Task: estimate the DFT-PBEsol result for a periodic (001) heterostructure of alternating B1-phase SrO and BaO layers (fully relaxed P4/mmm cell, repeat of 3 + 1 cation layers) (remark: not checked against measurements).
Answer: lowest Γ-point optical phonon frequency (16-atom cell, no LO-TO splitting) 59 cm⁻¹ and frequency of the hardest optical Γ mode in the 16-atom cell with no LO-TO correction 419 cm⁻¹

Task: estimate the DFT-PBEsol result for TiO2 with a rutile-type crystal structure ((001) epitaxial film at a biaxial misfit strain of +0.5%, I212121 phase) (remark: not checked against measurements; its symmetry isn't settled).
Answer: lowest Γ-point optical phonon frequency (24-atom cell, no LO-TO splitting) 4 cm⁻¹ and frequency of the hardest optical Γ mode in the 24-atom cell with no LO-TO correction 788 cm⁻¹

Task: estimate the DFT-PBEsol result for (La, Al) co-doped Ruddlesden-Popper Sr4Ti3O10 (2 La on Sr sites and 2 Al on Ti sites per 2 formula units) (energetically preferred among sampled configurations, mechanically free, P1 structure) (remark: not checked against measurements).
Answer: lowest Γ-point optical phonon frequency (34-atom cell, no LO-TO splitting) 39 cm⁻¹ and frequency of the hardest optical Γ mode in the 34-atom cell with no LO-TO correction 840 cm⁻¹

Task: estimate the DFT-PBEsol result for rocksalt MgO ((111) film clamped to the lattice of TiN, space group Fm-3m) (remark: not checked against measurements; functionals give different space groups).
Answer: lowest Γ-point optical phonon frequency (16-atom cell, no LO-TO splitting) 275 cm⁻¹ and frequency of the hardest optical Γ mode in the 16-atom cell with no LO-TO correction 562 cm⁻¹

Task: estimate the DFT-PBEsol result for anatase TiO2 co-doped with 1 Ba on Ti and 2 F on O sites per 16 formula units (lowest in energy of the arrangements tried, relaxed to σ_ij = 0, P-4m2 space group) (remark: not checked against measurements).
Answer: lowest Γ-point optical phonon frequency (48-atom cell, no LO-TO splitting) 44 cm⁻¹ and frequency of the hardest optical Γ mode in the 48-atom cell with no LO-TO correction 827 cm⁻¹

Task: estimate the DFT-PBEsol result for TiO2 in the rutile structure with Al on 2 of the Ti sites and 1 O site left vacant in 16 formula units (lowest arrangement found, (110) film strained 50% of the way to the lattice of SnO2, space group Cm) (remark: not checked against measurements; the rutile cell can't hold a distortion that may lower it; for one orientation of the dopants).
Answer: lowest Γ-point optical phonon frequency (47-atom cell, no LO-TO splitting) 54 cm⁻¹ and frequency of the hardest optical Γ mode in the 47-atom cell with no LO-TO correction 868 cm⁻¹

Task: estimate the DFT-PBEsol result for perovskite SrHfO3 with 1 Y for Hf and 1 interstitial H in 8 formula units (lowest arrangement found, stress-free, space group P1) (remark: not checked against measurements).
Answer: lowest Γ-point optical phonon frequency (41-atom cell, no LO-TO splitting) 58 cm⁻¹ and frequency of the hardest optical Γ mode in the 41-atom cell with no LO-TO correction 2709 cm⁻¹

Q: What does DFT-PBEsol give for perovskite-phase SrTiO3 with 1 yttrium substituted for titanium and 1 hydrogen interstitial for every 4 formula units (energetically preferred among sampled configurations, mechanically free, P1 structure) (remark: not checked against measurements)?
A: The lowest Γ-point optical phonon frequency (21-atom cell, no LO-TO splitting) is 60 cm⁻¹ and the frequency of the hardest optical Γ mode in the 21-atom cell with no LO-TO correction is 2474 cm⁻¹.

Q: What does DFT-PBEsol give for rutile TiO2 codoped with 1 Sr_Ti and 2 F_O per 16 f.u. (energetically preferred among sampled configurations, mechanically free, P1 structure) (remark: not checked against measurements; the rutile cell can't hold a distortion that may lower it)?
A: The lowest Γ-point optical phonon frequency (48-atom cell, no LO-TO splitting) is 40 cm⁻¹ and the frequency of the hardest optical Γ mode in the 48-atom cell with no LO-TO correction is 840 cm⁻¹.

Task: estimate the DFT-PBEsol result for the layered Ruddlesden-Popper perovskite Sr3Ti2O7 ((001) film clamped to the lattice of SrVO3, space group Ccce) (remark: not checked against measurements).
Answer: lowest Γ-point optical phonon frequency (24-atom cell, no LO-TO splitting) 86 cm⁻¹ and frequency of the hardest optical Γ mode in the 24-atom cell with no LO-TO correction 854 cm⁻¹

Task: estimate the DFT-PBEsol result for perovskite SrTiO3 with 2 Gd for Sr and 1 Sr vacancy in 4 formula units (lowest arrangement found, stress-free, space group Pm) (remark: not checked against measurements).
Answer: lowest Γ-point optical phonon frequency (19-atom cell, no LO-TO splitting) 95 cm⁻¹ and frequency of the hardest optical Γ mode in the 19-atom cell with no LO-TO correction 813 cm⁻¹

Q: What does DFT-PBEsol give for a (100) superlattice of rutile TiO2 and SnO2 (3 and 3 cation planes in turn, stress-free, space group P2) (remark: not checked against measurements)?
A: The lowest Γ-point optical phonon frequency (36-atom cell, no LO-TO splitting) is 85 cm⁻¹ and the frequency of the hardest optical Γ mode in the 36-atom cell with no LO-TO correction is 802 cm⁻¹.

Q: What does DFT-PBEsol give for TiO2 in the rutile structure with Al on 2 of the Ti sites and 1 O site left vacant in 16 formula units (lowest-energy arrangement considered, (100) film with in-plane lattice parameters fixed to those of RuO2, SG P1) (remark: not checked against measurements; the rutile cell can't hold a distortion that may lower it)?
A: The lowest Γ-point optical phonon frequency (47-atom cell, no LO-TO splitting) is 54 cm⁻¹ and the frequency of the hardest optical Γ mode in the 47-atom cell with no LO-TO correction is 872 cm⁻¹.

Q: What does DFT-PBEsol give for anatase TiO2 with 2 Al for Ti and 1 O vacancy in 8 formula units (lowest arrangement found, (001) film at 0% biaxial strain, space group P-1) (remark: not checked against measurements; the anatase cell is partly reconstructed)?
A: The lowest Γ-point optical phonon frequency (23-atom cell, no LO-TO splitting) is 66 cm⁻¹ and the frequency of the hardest optical Γ mode in the 23-atom cell with no LO-TO correction is 939 cm⁻¹.

Q: What does DFT-PBEsol give for a periodic (111) heterostructure of alternating B1-phase MgO and BeO layers (fully relaxed C2/m cell, repeat of 5 + 1 cation layers) (remark: not checked against measurements)?
A: The lowest Γ-point optical phonon frequency (48-atom cell, no LO-TO splitting) is 112 cm⁻¹ and the frequency of the hardest optical Γ mode in the 48-atom cell with no LO-TO correction is 1024 cm⁻¹.

Task: estimate the DFT-PBEsol result for anatase TiO2 co-doped with 1 Mg on Ti and 2 F on O sites per 16 formula units (energetically preferred among sampled configurations, mechanically free, C2 structure) (remark: not checked against measurements).
Answer: lowest Γ-point optical phonon frequency (48-atom cell, no LO-TO splitting) 69 cm⁻¹ and frequency of the hardest optical Γ mode in the 48-atom cell with no LO-TO correction 844 cm⁻¹